Computed values

- trigonal Ti<sub>2</sub>C [R-3m, no. 166]: DFT (r2SCAN) theoretical E<sub>gap</sub> 0.00 eV